First-principles data

## CrB-type ThPt
PBEsol results
volume: 23.9 Å³/atom